First-principles data

YC<sub>3</sub>O<sub>6</sub>H<sub>3</sub> [R3m, #160] by PET-OMat-S (machine-learned potential) -> volume 9.8 Å³/atom